Calculated properties

Q: What does r2SCAN give for Y2GeO4(CO3) (P-1)?
A: The VB1–VB2 splitting is 0.19 eV.

Q: What does r2SCAN+rVV10 give for GeSe4Tl4 (C2/c)?
A: The VB1–VB2 splitting is 0.09 eV.

Q: What does r2SCAN+rVV10 give for Br2PdS (P-1)?
A: The VB1–VB2 splitting is 0.01 eV.

Q: What does r2SCAN give for HfLiO5P (C2/c)?
A: The VB1–VB2 splitting is 0.12 eV.

Q: What does r2SCAN give for Ba2Ag2ZnO2Se2 (Cmce)?
A: The VB1–VB2 splitting is 0.00 eV.

Q: What does r2SCAN give for As2CoIrTi2 (Pm)?
A: The VB1–VB2 splitting is 0.01 eV.

Task: estimate the r2SCAN+rVV10 result for AgBr6KTi (P-31c).
Answer: VB1–VB2 splitting 0.00 eV

Task: estimate the r2SCAN+rVV10 result for As3Cd2PSn2 (C2).
Answer: VB1–VB2 splitting 0.05 eV

Q: What does r2SCAN give for Ca6O8Pb (Fm-3m)?
A: The VB1–VB2 splitting is 0.00 eV.

Q: What does r2SCAN+rVV10 give for C5H3Br2N (Pnma)?
A: The VB1–VB2 splitting is 0.00 eV.

Q: What does r2SCAN give for MgTaVO6 (P42nm)?
A: The VB1–VB2 splitting is 0.21 eV.

Task: estimate the r2SCAN+rVV10 result for Cs2CeAc2S6 (C2/m).
Answer: VB1–VB2 splitting 0.09 eV

Task: estimate the r2SCAN+rVV10 result for C18H14F4I2N2S2 (P-1).
Answer: VB1–VB2 splitting 0.11 eV

Task: estimate the r2SCAN result for Al2Ge2O7 (C2/c).
Answer: VB1–VB2 splitting 0.00 eV

Task: estimate the r2SCAN result for HKO (P21/c).
Answer: VB1–VB2 splitting 0.18 eV

Q: What does r2SCAN+rVV10 give for AuCsTe3 (C2/c)?
A: The VB1–VB2 splitting is 0.28 eV.